Simulation summary

According to r²SCAN ΔSCF on r²SCAN+rVV10 geometries, a surface Mo atom (bonded to O and 10 Mo, and to Cl of the adsorbate; 1.0 Å below the adsorbate-free surface's top heavy atom; one of 2 alike) beside intact adsorbed HfCp2Cl2 on Mo(110) with half a monolayer of O adsorbed at three-fold hollows in a (2×1) pattern (areal coverage of 0.89 per square nanometer) (remark: its lab check passed, but had no case like this) has a Mo 3d5/2 core-level binding energy relative to EF (calibrated against one experimental peak) of 228.09 eV, a Mo 3d5/2 core-level shift with respect to the substrate line of 0.19 eV, an initial-state contribution to the substrate-referenced molybdenum 3d5/2 binding-energy shift of 0.36 eV and a Mo 3d5/2 core-level shift from the substrate line (final-state part only) of -0.17 eV.

At the r²SCAN ΔSCF on r²SCAN+rVV10 geometries level, a Mo atom (in MoO2; bonded to 2 O, and to 2 Ge of the surface) of the adsorbed product of the step MoO2Cl* → MoO2* + Cl* (earlier: MoO2Cl2 dissociates at its bond to Cl) on bare Ge(100) slab with p(2×2) dimer buckling (areal coverage of 0.78 per square nanometer) (remark: its lab check passed, but had no case like this; its calibration, in a metal, may not carry over; the product may have lower forms; less sure, as electrons probably drifted into a level that the hole pulls down; less sure for a transition metal in a compound) shows a Mo 3d5/2 binding energy (referenced to the vacuum level of the adsorbate-free surface, calibrated to one measured line) of 233.67 eV.

At the r²SCAN ΔSCF on r²SCAN+rVV10 geometries level, a Mo atom (bonded to 6 C) of intact adsorbed Mo(CO)6 on bare anatase TiO2(101) (coverage 0.86 per nm²) (remark: its lab check passed, but had no case like this; its calibration, in a metal, may not carry over; less sure for a transition metal in a compound) shows a Mo 3d5/2 binding energy (referenced to the vacuum level of the adsorbate-free surface, calibrated to one measured line) of 234.61 eV.

According to PBEsol ΔSCF on r²SCAN geometries, a Mo atom (bonded to 1 Si at 2.50 Å and 12 Mo at 2.68 to 3.14 Å; bonded to the added Si; 2.3 Å into the electrode from the electrode's outer plane) at Si on Mo's site (0.3 Å into the electrode from the electrode's outer plane) in a stack of a-Al2O3 between two Mo(110) contacts (6.2 extra O/nm²) (remark: atoms' shifts narrowly missed their lab check; one small model of the interface; the stack has a lower, rebuilt form) has a Fermi-level-referenced Mo 3d5/2 binding energy (calibrated with one measured line) of 227.97 eV, a shift in the molybdenum 3d binding energy from its average in the interior of the electrode in the structure without the defect of -0.16 eV, an initial-state part of ΔEB(Mo 3d) w.r.t. the mean EB of interior electrode sites with the defect absent of -0.18 eV and a final-state shift ΔE_final(Mo 3d) from the defect-free electrode-interior average of 0.02 eV.

At the r²SCAN ΔSCF on r²SCAN+rVV10 geometries level, a Mo atom (in C4MoO4; bonded to 4 C, and to 2 Ti of the surface) of reacted Mo(CO)6 (split into C4MoO4 (on Ti), C (on Ti), O (on Ti) and CO (on Ti)) on bare Ti(0001) surface (areal coverage of 0.84 per square nanometer) (remark: its lab check passed, but had no case like this; its calibration, in a metal, may not carry over; other products may be lower; less sure for a transition metal in a compound) shows a Mo 3d5/2 core-level binding energy relative to EF (calibrated against one experimental peak) of 227.83 eV.

At the r²SCAN ΔSCF on r²SCAN+rVV10 geometries level, a Mo atom (in F4Mo; bonded to 4 F, and to 2 Ta of the surface) of reacted MoF6 (split into F4Mo (on Ta) and 2 × F (on Ta)) on bare Ta(110) surface (areal coverage of 0.81 per square nanometer) (remark: its lab check passed, but had no case like this; its calibration, in a metal, may not carry over; other products may be lower; less sure for a transition metal in a compound) shows a Mo 3d5/2 core-level binding energy relative to EF (calibrated against one experimental peak) of 228.21 eV.